First-principles data

## orthorhombic Pb<sub>5</sub>S<sub>3</sub>SeTe (space group Imm2, orthorhombic)
r²SCAN results
directional harmonic mean hole mass ⟨1/m<sub>h</sub>*⟩⁻¹: 0.133 m_e

## orthorhombic CuBSe<sub>2</sub> (space group Pna2<sub>1</sub>, orthorhombic)
r²SCAN results
directional harmonic mean hole mass ⟨1/m<sub>h</sub>*⟩⁻¹: 0.406 m_e

## orthorhombic Ca<sub>2</sub>Ga<sub>2</sub>O<sub>5</sub> (calcium gallium oxide) (space group Ima2, orthorhombic)
N12 results
remark: doubtful
directional harmonic mean hole mass ⟨1/m<sub>h</sub>*⟩⁻¹: 1.188 m_e

## rhombohedral Sr<sub>2</sub>CaP<sub>2</sub>O<sub>8</sub> (space group R-3m, rhombohedral)
r²SCAN results
directional harmonic mean hole mass ⟨1/m<sub>h</sub>*⟩⁻¹: 2.265 m_e
Voigt–Reuss–Hill shear modulus: 51.53 GPa
VRH Young's modulus: 132.3 GPa
second-order elastic constant C<sub>11</sub>: 167.6 GPa
second-order elastic constant C<sub>12</sub>: 68.50 GPa
second-order elastic constant C<sub>13</sub>: 57.31 GPa